DFT results

CrIr2Ru3 [Amm2] was studied in LDA (remark: doubtful: it includes the strain energy of another functional's geometry), where its excess enthalpy over a mechanical mixture of Amm2 CrRu5 and Amm2 CrIr5 equals -64.65 meV/atom.